First-principles data

Calculations on Sb_6 on O-terminated TiN(111), O filling every site of the next N layer (lowest-energy flat-lying configuration) with r²SCAN+rVV10 (remark: an idealized termination; the flat form isn't level) yield a minimum intra-cluster Sb-Sb bond length of 2.72 Å, a nearest-neighbour distance to surface O of 2.15 Å, a total Bader charge of the cluster of 1.56 e, a total Hirshfeld spin moment of the cluster of 0.0 μB and an E_adh (vs. isolated cluster at its as-adsorbed geometry, positive if bound) of 2.11 eV.
With rev-vdW-DF2, we obtain for the reaction Ir(CH2CHCHCH2)(Cp)* → Ir(cyclo[CCHCHCHCH])(CH2CHCHCH2)* + H* on Ir(111) precovered with 1.9 (Cp) per nm² (in-plane cell area 1.61 nm²) (remark: this method missed its lab check on clean surfaces' barriers; the layer has a lower arrangement that the search missed; it binds differently on the clean surface) an E_TS(covered) − E_TS(clean), both relative to the gas phase of 0.03 eV.
With PBEsol on r²SCAN+rVV10 geometries, we obtain for the short-circuited CoSi2/o-Hf0.5Zr0.5O2/CoSi2 heterostructure (polar Pca2_1 phase, Si-terminated electrodes, all layers (001)-oriented) (8 cation planes thick, ordered alloy, fluorite-type CoSi2 strained to fit the film, abrupt single-domain model, polarization counted from cubic fluorite, with 1/2 O removed for each outermost cation at its top interface) (remark: not checked against measurements; the electrode is strained by up to 5.1%) an up-minus-down polarization difference in n-type SBH, averaged over both electrodes of -0.25 eV and an energy difference between the two polarisation directions (upward minus downward) of 0.17 J/m².
With r²SCAN+rVV10, we obtain for one H2O molecule in As2Se3 (amorphous) (at rest in the lowest-energy site of one cell, centered 3.02 Å from the nearest atom of the pristine glass, shortest contact H–Se 2.50 Å) (remark: a learned potential made the glass) a harmonic vibrational frequency of the guest's highest mode with the glass atoms frozen of 3730 cm^-1, a rigid-host harmonic frequency ω of guest mode 2 (in descending order of frequency) of 3560 cm^-1, a 3rd highest harmonic frequency from the guest-only partial Hessian of 1590 cm^-1, a 4th highest harmonic normal-mode frequency of the gas species with the glass network fixed of 460 cm^-1, a 5th highest harmonic normal-mode frequency of the gas species with the glass network fixed of 370 cm^-1 and a 6th highest harmonic normal-mode frequency of the gas species with the glass network fixed of 290 cm^-1.
With DFT (r2SCAN), we obtain for MgZnO2 (Pmc2₁) with 3.12% In on the Mg site, 6.6×10²⁰ In atoms/cm³ (ordered alloy, periodically repeated neutral dopants, lattice constants fixed at the undoped r2SCAN values) (remark: not checked against measurements) a spin–orbit coupling (SOC) contribution to the Fermi level position above the conduction band bottom for rigid-band filling of the pure host to the same electron density of 0.000 eV.
Calculations on the transition state of the gas-phase abstraction PtCl2(CO)2 + GeH3 → PtCl(CO)2 + GeH3Cl (doublet path) with ωB97X-D3(BJ) yield an imaginary frequency ν‡ (absolute value) of 108 cm^-1, a r_Pt–Ge (extra reactant–reactant bond) of 2.62 Å, a Pt-Ge Mayer bond order (extra bond between the reactants) of 0.43, a r_Cl–Ge (extra reactant–reactant bond) of 3.17 Å, a Cl-Ge Mayer bond order (extra bond between the reactants) of 0.12 and a sum of Hirshfeld atomic charges Σq over the fragment from reactant 1 of -0.08 e.
Calculations on the V_O–La_Hf complex in ordered Hf0.5Zr0.5O2 (space group Pc) (polar orthorhombic phase, Hf and Zr in alternate (001) planes, charge -2, spin 1/2, on the O site with 2 Hf and 1 Zr at a mean 2.11 Å, about C1 symmetry, nucleus: La with 7 O at 2.33 to 2.89 Å, part of the defect, 3.53 Å from the atom with the most spin) with PBEsol on HSE06 geometries yield a N↑ − N↓ in the atom's Voronoi cell of 0.112 electrons.
Calculations on the Te_Si–Se_Si complex in diamond cubic Si (total spin moment of 1 μB in the +1 charge state and 0 μB in the 0 charge state) with HISS (remark: depends on the cell's size; from an extrapolated curve; such barriers missed their lab check, and real ones can be far lower) yield a classical barrier to electron trapping by the defect in charge state +1, from configuration-coordinate curves of 0.18 eV.
Calculations on an ordered monolayer of C6H6O (R-OH → RO* + H*, R = phenyl, H* on a surface anion) on bare anatase TiO2(101) (2.58 molecules per nm², 1 per cell) with rev-vdW-DF2 yield an average number of bonds between adsorbate and surface, N_b of 1 per molecule and an O(molecule)–Ti(surface) bond length of 1.86 Å.
Calculations on the band of the O-C stretch of CH3 bonded to O (mixed with the Hf-O stretch of O bonded to C and Hf; the highest in wavenumber of 3 such; one mode per cell) at the reacting site before the step O-Hf(OMe)3* → O-HfH(OMe)2* + H2C=O (earlier: Hf(OMe)4 monomer binds at O-H and loses OMe as MeOH) on α-cristobalite SiO2(101) with 4.9 single silanols per nm² (1.6 nm² cell) with rev-vdW-DF2 (remark: such values missed their lab check in r2SCAN+rVV10) yield a harmonic frequency of 1174 cm^-1.
Calculations on a C atom (bonded to 2 H, C and S) of intact adsorbed EtSH on bare 4H-polytype SiC(11-20) (adsorbate coverage of 0.93 per nm²) with PBEsol ΔSCF on r²SCAN+rVV10 geometries (remark: its lab check passed, but had no case like this; at best metastable, as a reacted form is lower; less sure, as electrons probably drifted into a level that the hole pulls down) yield a C 1s core ionization energy (relative to the vacuum level of the surface with no adsorbate, calibrated using one experimental peak) of 291.15 eV and a C 1s chemical shift referenced to the substrate's own C 1s line of 3.05 eV.
Calculations on V migration by the vacancy mechanism in Ni3Si (space group Pm-3m) (on Ni's site, paired with a vacancy of Ni) with RPBE on r²SCAN geometries (remark: not checked against measurements) yield a binding energy of the solute–vacancy pair (positive values mean binding) of 0.04 eV.
With r²SCAN on HSE06 geometries, we obtain for Rh_i in sapphire (Al2O3) (charge +1, spin 1, about S6 symmetry, nucleus: Al with 6 O at 1.85 to 1.97 Å, 6.61 Å from the atom with the most spin, mean of 6 alike) a ²⁷Al quadrupolar coupling constant of 2.02 MHz and a N↑ − N↓ in the atom's Voronoi cell of 0.000 electrons.
With HSE06 on r²SCAN geometries, we obtain for a Zn atom (neighbours O at 1.88, 1.93 and 2.01 Å; nearest metal In at 2.66 Å; 1.86 Å from the defect) at an O vacancy holding one H (charge 0; as H on metal; the missing O was bonded to 2 In and 1 Zn; nearest metals Zn at 1.9 Å, In at 1.9 Å, In at 2.9 Å, In at 2.9 Å and Ga at 3.2 Å) in amorphous In-Ga-Zn oxide (In:Ga:Zn = 4:2:3) (remark: not checked against measurements; a learned potential made the glass; the isotropic part lacks core polarization; this form is never the stable one in HSE06) a zinc-67 isotropic hyperfine constant of 185 MHz, a ⁶⁷Zn hyperfine tensor eigenvalue closest to zero of 172 MHz, a ⁶⁷Zn hyperfine principal value (intermediate in magnitude) of 174 MHz and a ⁶⁷Zn hyperfine tensor eigenvalue of greatest magnitude of 210 MHz.
With DFT (r2SCAN), we obtain for V segregant at the Ti-terminated Mo(110)/TiN(111) coincidence interface (1 solute per 0.98 nm², 14:13 surface unit cell match, twist angle 0.8°, TiN strain 0.2% and -2.7%) (remark: not checked against measurements; an idealized interface, with no sites tried inside the TiN) a free-surface segregation energy of a solute from a substitutional site in bulk Mo to the Mo fracture surface (negative if bound) of -0.07 eV.
Calculations on Sc on Al's site next to a vacancy of N in wurtzite AlN (space group P63mc) (in its lowest form at each charge) with hybrid DFT (HSE06) (remark: not checked against measurements) yield a (+/0) defect level above the top of the valence band of 3.63 eV, a rate of change with pressure of E_T − E_V for the (+1/0) level of 1 meV/GPa and a pressure dependence of the (+1/0) level depth below E_C, d(E_C − E_T)/dP of 43 meV/GPa.
With hybrid DFT (HSE06), we obtain for a Si dangling bond (backed by three Si, a centre of the Pb family) near the interface of SiO2/Si(001) (model 3) (0.9 Å into the Si from interface 1, total charge +1, reaction: Si-F → bare Si + F in a nearby bond) (remark: one path at one site in one model; more than one step, with one saddle converged; not checked against measurements) an E_TS − E_FS of 1.64 eV.
Calculations on the reaction Ni(iPr-amd)2* → Ni(CH3CH(CH3)NC(CH3)NC(CH3)CH3)(iPr-amd)* + H* on Al/Ni-terminated NiAl(110) precovered with 3.0 C2H5 per nm² (1.64 nm² cell, iPr-amd: N,N'-diisopropylacetamidinate) with RPBE//rev-vdW-DF2 (remark: the reactant is unbound in this method, so this means little) yield an E_a from the adsorbed reactant of 0.08 eV.
Calculations on V_Si in ZrSiO4 (space group I41/amd) (μ_tot(q = -1) = 1 μB, μ_tot(q = -2) = 0 μB, q = -2 in a metastable atomic configuration) with HISS (remark: one charge is never the lowest (negative U); such values missed their lab check) yield a relaxation energy in charge state -1, from the equilibrium geometry of charge state -2 of 2.40 eV and a relaxation energy in charge state -2, from the equilibrium geometry of charge state -1 of 1.84 eV.
Calculations on a wurtzite-phase AlN (0001) layer between two grounded Ru (0001) contacts (8 cation planes thick, hcp Ru strained to fit the film, abrupt single-domain model, with 1/3 N removed for each outermost cation at its top interface, polarized toward the top interface) with HSE06 band edges on the r²SCAN+rVV10 line-up (remark: this method missed its lab check) yield an n-type SBH (polarization away from the interface) of 3.03 eV, an n-type SBH (polarization into the interface) of 0.54 eV, a hole Schottky barrier height with polarization pointing away from the interface of 2.56 eV and a Φ_p (P pointing toward the interface) of 5.05 eV.
With DD-r²SCAN, we obtain for the Ti_Hf–Si_Hf complex in baddeleyite-type HfO2 (most stable geometry for each charge state) (remark: not checked against measurements) a minimum principal component of the elastic dipole tensor for q = 0 (positive = expansive) of -24.0 eV, a second-largest principal component of the elastic dipole tensor for charge state 0 (positive if the defect expands the lattice) of -3.2 eV and a P_1 in the 0 charge state (elastic dipole principal values ordered P_1 ≥ P_2 ≥ P_3, positive for dilatation of the crystal) of 1.2 eV.
With HSE06 + a hydrogenic model with r²SCAN's band mass, we obtain for Cu_Pb in galena (PbS) (space group Fm-3m) (remark: spin-orbit coupling matters here, and is left out; less sure for a partly filled d or f shell; this method missed its lab check) a (0/-) defect level above the top of the valence band of 0.00 eV and a (0/-) defect level below the bottom of the conduction band of 0.80 eV.
With ωB97X-D3(BJ), we obtain for the reactant complex (RC) of the protolysis W(OH)Cl4(g) + H2O(g) → W(OH)2Cl3(g) + HCl(g) (2S+1 = 2) a d(H–Cl) for the bond formed by the reaction of 2.62 Å and a hydrogen-chlorine bond order from Mayer analysis for the bond that the reaction forms of 0.00.
Calculations on an O atom (bonded to 3 In; 3.85 Å from the defect) at an O vacancy (charge +2; the missing O was bonded to 3 In; nearest metals In at 1.8 Å, In at 2.1 Å, In at 2.5 Å, In at 3.3 Å and Ga at 3.3 Å) in amorphous indium-gallium oxide (2:1 In:Ga) with DFT (r2SCAN) (remark: not checked against measurements; a learned potential made the glass; includes a lasting rearrangement of the glass; without the cell's charged background, about 0.2 eV higher per unit of positive charge; with the core hole its sign may differ) yield an O 1s XPS binding energy shift (initial-state approximation) referenced to the mean of all O sites in the defect-free film of -0.33 eV and a ΔE_B(O 1s, initial state) with respect to the same site in the defect-free cell of -0.29 eV.